trigonal Hf<sub>3</sub>Zr<sub>4</sub>TaN<sub>8</sub> (P3m1) by mBEEF → density of states within about 0.4 eV of the Fermi level 0.267 states/eV per atom
(001) monoclinic Ta<sub>2</sub>Mo<sub>2</sub>C<sub>3</sub> surface (C2/m), slab thickness = 10.4 Å by r2SCAN meta-GGA → work function 3.9 eV
rhombohedral Cs<sub>3</sub>MoO<sub>3</sub>F<sub>3</sub> (R3), substitutional tungsten on the molybdenum site, 1-in-4 replacement by DFT-LDA → calculated widest gap near the Fermi level 3.983 eV, calculated gap between filled and empty levels 3.983 eV
rhombohedral In<sub>6</sub>NP<sub>4</sub>As (R3), substitutional sulfur on the phosphorus site (site 2 of 2), 1-in-8 replacement by r2SCAN meta-GGA → substitution energy -0.2 eV
triclinic Pt<sub>2</sub>Se<sub>3</sub>Te (P1), neutral platinum antisite on the tellurium site (site 2 of 2), supercell of 36 atoms by HISS → density of states within about 0.4 eV of the Fermi level 0.095 states/eV per atom
tetragonal ScAlV<sub>2</sub>O<sub>8</sub> (I-4m2) by SCAN (remark: doubtful: it includes the strain energy of another functional's geometry) → energy of formation -2.9 eV per atom
(100) tetragonal La<sub>2</sub>Rh<sub>2</sub>Pd surface (P4/mbm), slab thickness = 7.4 Å by r2SCAN meta-GGA → work function 2.7 eV
CuAgZnSnS4 (P21) by PBEsol+D3 (remark: doubtful: it includes the strain energy of another functional's geometry) → energy of mixing from Cu2ZnSnS4 and Ag2ZnSnS4 in the Pmc21 structure -7.972 meV/atom
HfZrTaSe6 (R3), sheet, 1 layer by HSE06+D3(BJ) (remark: doubtful: it includes the strain energy of another functional's geometry) → energy of formation -1.1 eV per atom
(10-11) hexagonal HfFe<sub>6</sub>Sn<sub>6</sub> surface (P6/mmm), slab thickness = 8.1 Å by DFT (PBEsol) (remark: not the ground state) → surface energy 1.2 J/m²
hexagonal ScHfPd<sub>4</sub>Ga<sub>2</sub> (P-6m2), substitutional tungsten on the hafnium site, 1-in-4 replacement by r2SCAN meta-GGA → substitution energy 3.4 eV
Rh<sub>3</sub>Sn<sub>4</sub>, (100)-oriented film, t ≈ 12 Å, outermost Rh atoms replaced with Cu by r2SCAN meta-GGA → density of states within about 0.2 eV of the Fermi level 0.516 states/eV per atom
(110) tetragonal Mg<sub>4</sub>Cu<sub>5</sub>Zn surface (P4/mmm), slab thickness = 4.4 Å by r2SCAN meta-GGA → calculated band gap 0.0 eV
(11-20) rhombohedral Ba<sub>2</sub>IrNiZn<sub>6</sub> surface (R-3m), slab thickness = 9.9 Å by r2SCAN meta-GGA → density of states within about 0.2 eV of the Fermi level 0.434 states/eV per atom
(100) tetragonal MnPt<sub>7</sub>Ge<sub>2</sub> surface (I4/mmm), slab thickness = 3.9 Å by DFT (PBEsol) (remark: doubtful) → density of states within about 0.2 eV of the Fermi level 0.602 states/eV per atom
triclinic SrAu<sub>11</sub>Cu (P-1), neutral gold vacancy (next to 12 Au, 1 Cu and 1 Sr), supercell of 26 atoms by r²SCAN+D3(BJ)-ATM (remark: doubtful) → density of states within about 0.4 eV of the Fermi level 0.237 states/eV per atom